| formula | symmetry | case | method | remark | result |
|---|---|---|---|---|---|
| orthorhombic MnFeGa2Rh4O12 | Pmm2 | - | r²SCAN+U | - | rigidity modulus 90 GPa; E-modulus 237 GPa |
| SrAs2O6 | P63/mcm | - | r²SCAN+rVV10 | - | cell volume per atom 12.3 Å^3/atom |
| Na3CrF4 | Pm-3m | - | r²SCAN+U | - | net magnetic moment μ 0.62 μB/atom |
| GaNbWO6 | P-1 | - | r2SCAN | - | density ρ 7.56 g/cm^3; ΔE vs. competing phases 38 meV per atom; cohesive energy of the solid 6.18 eV/atom |
| orthorhombic Ba2La2NbAs5 | Pnma | - | r2SCAN | - | computed minimum direct band gap 0.64 eV |
| orthorhombic BaMn2Ge4As3 | Amm2 | - | r2SCAN | - | bulk modulus K 52 GPa |
| NbCuSiSb | Pmmn | - | r²SCAN+rVV10 | - | cell volume per atom 16.4 Å^3/atom |
| orthorhombic ordered Rb0.5Li0.5O | Cmme | - | r2SCAN | - | net magnetic moment μ 0.00 μB/atom |
| hexagonal Be3WN4 | P63mc | - | r2SCAN | - | density ρ 6.21 g/cm^3; ΔE vs. competing phases -11 meV per atom; cohesive energy of the solid 5.79 eV/atom |
| hexagonal VPdAs | P-62m | - | r2SCAN | - | net magnetic moment μ 0.00 μB/atom |
| cubic La2CoGa6 | Fm-3m | - | r2SCAN | the magnetic order is undecided | site magnetic moment (max.) 0.60 Bohr magnetons; saturation magnetisation μ_0M_s 0.00 T; unsigned degree of spin polarisation at EF 0.00 %; energy advantage of parallel spin alignment over the best alternative arrangement -3 meV per magnetic atom |
| orthorhombic Fe5CoP3 | Amm2 | - | r²SCAN with spin-orbit coupling, self-consistent | - | MAE per unit volume K in r2SCAN with self-consistent spin-orbit coupling 0.74 MJ/m³; self-consistent r2SCAN magnetic anisotropy energy per magnetic atom 0.091 meV |
| monoclinic BaV3NS4 | P21 | - | r2SCAN | - | net magnetic moment μ 0.00 μB/atom |
| MnFe | Imma | - | r2SCAN | - | site magnetic moment (max.) 3.54 Bohr magnetons; saturation magnetisation μ_0M_s 0.00 T; unsigned degree of spin polarisation at EF 0.00 %; energy advantage of parallel spin alignment over the best alternative arrangement -75 meV per magnetic atom |
| triclinic La2CoSb3 | P-1 | - | r²SCAN+rVV10 | - | density ρ 6.87 g/cm^3; ΔE vs. competing phases 70 meV per atom; cohesive energy of the solid 4.62 eV/atom; DOS at EF 0.37 per eV per atom |
| tetragonal SrMoO2 | P4/mmm | - | r²SCAN+U | - | cell volume per atom 14.8 Å^3/atom |
| CrNiSi2 | R3 | - | r2SCAN | - | net magnetic moment μ 0.00 μB/atom |
| orthorhombic TiMoSi2 | Pmc21 | - | r2SCAN | - | density ρ 5.82 g/cm^3; ΔE vs. competing phases 79 meV per atom; cohesive energy of the solid 5.48 eV/atom; DOS at EF 0.32 per eV per atom |
| triclinic RhBF6 | P-1 | - | r2SCAN | - | net magnetic moment μ 0.00 μB/atom |
| monoclinic MgPdV2O6 | C2/c | - | r²SCAN+U | - | density ρ 4.86 g/cm^3; ΔE vs. competing phases 62 meV per atom |
| CuGaMoO5 | P-1 | - | r2SCAN | - | density ρ 5.70 g/cm^3; ΔE vs. competing phases 42 meV per atom; cohesive energy of the solid 5.07 eV/atom |
| tetragonal Th2Sc | I4/mmm | - | r2SCAN | - | cell volume per atom 30.0 Å^3/atom |
| Ti2TcO6 | Pbcn | - | r2SCAN | - | computed band gap 1.62 eV |
| Fe5Co4Ge | R-3m | (11-20) surface | r2SCAN | - | vacuum work function 4.81 eV |
| cubic Ba2ZrTiO6 | Fm-3m | - | AFQMC on cohesion (against r²SCAN) | - | change in cohesive energy on going from DFT to auxiliary-field QMC 0.00 eV/atom |
| orthorhombic SiB2 | C222 | non-spin-polarized | r2SCAN | - | density ρ 2.31 g/cm^3; cohesive energy of the solid 5.62 eV/atom; DOS at EF 0.342 per eV per atom |
| triclinic CrSn3P4 | P1 | - | r²SCAN+rVV10 | - | site magnetic moment (max.) 1.76 Bohr magnetons; saturation magnetisation μ_0M_s 0.02 T; unsigned degree of spin polarisation at EF 12 % |
| monoclinic Cu2HgSn2O4 | Cm | - | r²SCAN+rVV10 | - | net magnetic moment μ 0.00 μB/atom |
| monoclinic Fe5N | P2/m | - | r2SCAN | - | cell volume per atom 11.1 Å^3/atom |
| monoclinic CaBe(CO3)2 | C2 | - | HSEsol | - | net magnetic moment μ 0.00 μB/atom |
| rhombohedral NaBiTiReO6 | R3 | - | HSE06 | - | computed band gap 1.70 eV |
| tetragonal Cr3SnN | P-4m2 | - | r2SCAN | the magnetic order is undecided | net magnetic moment μ 0.00 μB/atom |